| Formula | Symmetry | Method | Volume per atom [Å^3/atom] |
|---|---|---|---|
| Na2RaSi2O6 | No. 4 | r²SCAN | 14.6 |